Calculations on one impact of a neutral 14.3 eV Xe atom on clean Pt(111) (snapshot at maximum force on the projectile, 45° off normal, 0 K slab, initial line of flight 1.09 and 1.00 Å from two outermost-layer Pt atoms) with RPBE on r2SCAN geometries (remark: not checked against measurements; one trajectory, not a mean) yield a potential energy (relative to the slab at rest and the projectile far away) of 7.08 eV.
With r2SCAN+rVV10, we obtain for one CO2 molecule in amorphous SiO2 of ordinary density, built by bond switching (at one cell's bottleneck, in a ring of 8 Si and 8 O atoms, centred 2.11 Å from the nearest atom of the undisturbed glass, closest contact C to O 2.44 Å, at the transition state) (remark: the glass is a bond-switching model) a Bader charge of the molecule of -0.03 e, a longest bond length in the molecule of 1.170 Å, a largest displacement of an atom of the glass of 0.49 Å and a strain energy of the glass of 0.52 eV.